{"compound": "tetragonal (P42/nmc) ZrO2 with Ge on 6.25% of the cation sites and Ti on 6.25% of the cation sites", "system": "stress-free, one quasi-random Zr28Ge2Ti2O64 cell", "method": "DFT-r2SCAN", "remark": "the same calculation in r2SCAN+rVV10 missed its lab check; the tetragonal cell is distorted, and is tetragonal only on average", "average low-frequency dielectric constant at constant strain": 42.6, "lowest principal static dielectric constant at constant strain": 18.5, "second-largest principal static permittivity at constant strain": 51.1, "maximum principal value of the clamped static dielectric tensor (constant strain)": 58.2}
{"compound": "AlN", "system": "Ca-for-Al substitution next to a S-for-N substitution, global-minimum configuration found for each charge state", "method": "DFT-HSE06", "remark": "not checked against measurements", "algebraically smallest eigenvalue of Pij, the elastic dipole tensor, in the 0 charge state (positive if the crystal expands) [eV]": 24.8, "P2 (q = 0), elastic dipole tensor eigenvalue with P1 ≤ P2 ≤ P3 (positive for expansion) [eV]": 35.8, "P1 in the 0 charge state (elastic dipole principal values ordered P1 ≥ P2 ≥ P3, positive for dilatation of the crystal) [eV]": 35.8}
{"compound": "the gas-phase dissociative ionization e⁻ + VCl3(NMe2) → VCl2(NMe2)⁺ + Cl + 2 e⁻", "method": "CCSD(T)//ωB97X-D3(BJ)", "remark": "not checked against measurements; some of this molecule's thresholds have a large triples correction; spin-contaminated", "thermochemical onset at 0 K [eV]": 11.48}
{"compound": "intermediate in the gas-phase protonolysis reaction RhF6 + CH3SH → Rh(CH3S)F5 + HF", "system": "quartet, whose only reacting bonds are the old Rh-F and the new H-F", "method": "ωB97X-D3(BJ)", "length of the Rh–F bond that is cleaved in the reaction [Å]": 2.12, "Rh–F Mayer BO (bond cleaved in the reaction)": 0.37, "length of the H–S bond that is cleaved in the reaction [Å]": 4.82, "H–S Mayer BO (bond cleaved in the reaction)": 0.00, "r_Rh–S (bond formed during the reaction) [Å]": 3.34, "Rh-S MBO (bond formed on reaction)": 0.02}
{"compound": "amorphous Ga-Zn mixed oxide with a molar Ga-to-Zn ratio of 1:2", "system": "Zn atom (bonded to 4 O; 2.60 Å from the defect) at interstitial H (charge -1; as a hydroxyl; nearest metals Zn at 2.4 Å, Ga at 2.6 Å, Zn at 2.6 Å, Ga at 2.6 Å and Zn at 3.0 Å)", "method": "DFT-r2SCAN", "remark": "such values missed their lab check; a learned potential made the glass; metals trap two of the electrons, and in HSE06 such forms are almost never as stable as charge +1; the sign means little, as η is near 1", "C_Q (e²qQ/h) of ⁶⁷Zn [MHz]": 10.1, "η (EFG)": 0.98}
{"compound": "β-Si3N4(0001) with 6.0 OH and 6.0 NH per nm²", "system": "reaction O-H* + AlMe3 → O-AlMe2* + CH4 (first ligand exchange), 1.50 nm² cell", "method": "HSE06-D3(BJ)//r2SCAN+rVV10 with a CCSD(T) cluster correction", "remark": "r2SCAN+rVV10 missed its lab check on barriers", "intrinsic activation energy (adsorbed state to transition state) [eV]": 0.79, "ΔE‡ relative to separated reactants [eV]": -0.42, "reverse barrier from the adsorbed products [eV]": 1.92}
{"compound": "Σ7 (0001) twist grain boundary in hcp Ti", "method": "DFT-r2SCAN", "remark": "r2SCAN puts another bulk phase lower", "r_void,max (void center to nearest nucleus) [Å]": 2.08}
{"compound": "MgO", "system": "Co-for-Mg substitution, charge 0, spin 3/2, about D2h symmetry, nucleus: Mg with 6 O at 2.09 to 2.10 Å, 4.21 Å from the atom with the most spin, mean of 6 alike", "method": "PBEsol on HSE06 geometries", "remark": "a mean over unlike nuclei or directions; another electronic state than HSE06's; the isotropic part lacks core polarization", "²⁵Mg Fermi contact term a_iso [MHz]": -0.84, "axial component b of the ²⁵Mg hyperfine tensor (A∥ = A_iso + 2b) [MHz]": -0.13}
{"compound": "TaC", "space_group": "Fm-3m, no. 225", "system": "suspended (100)-oriented film, 2.23 nm in thickness,, 10-layer slab at 300 K, current in the [001] direction", "method": "DFT-r2SCAN", "remark": "not checked against measurements", "Sharvin conductance per unit width [G₀/nm]": 25.8, "ballistic electrical conductance divided by cross-section area [×10¹⁵ S/m²]": 0.895, "ballistic conductance per unit area relative to bulk": 0.952, "(σ/τ)/(σ/τ)_bulk at equal constant τ": 0.866}
{"compound": "amorphous InGaZnO4 surface model (OH coverage = 6.9 nm⁻²)", "system": "band of the Mo-O stretch of O bonded to Mo (the higher in wavenumber of 2 such; one mode per cell) at the reacting site after the step O-H* + O-MoO2Cl* → (O)2MoO2* + HCl (earlier: MoO2Cl2 binds at O-H and loses Cl as HCl), 1.2 nm² surface cell", "method": "rev-vdW-DF2", "remark": "such values missed their lab check in r2SCAN+rVV10; one small patch, and a learned potential made the glass; the product may have lower forms", "harmonic frequency [1/cm]": 975}
{"compound": "amorphous Ga2O3 (a-Ga2O3)", "system": "O atom (bonded to 3 Ga; to 4 Ga without the defect; 1.97 Å from the defect) at an O vacancy (charge +2; the missing O was bonded to 3 Ga; nearest metals Ga at 1.9 Å, Ga at 1.9 Å, Ga at 2.0 Å, Ga at 3.1 Å and Ga at 3.2 Å)", "method": "LAK on r2SCAN geometries", "remark": "such values missed their lab check; a learned potential made the glass; the sign means little, as η is near 1", "electric quadrupole coupling constant C_Q of the O-17 nucleus [MHz]": 2.91}
{"compound": "gaseous SbCl2(OiPr)", "system": "name: dichloro(isopropoxo)antimony", "method": "binary-encounter-Bethe (BEB) theory on Hartree-Fock orbitals with an ωB97M-V threshold", "remark": "this method missed its lab check", "peak electron-impact total ionization cross section (TICS) [Å²]": 19.1}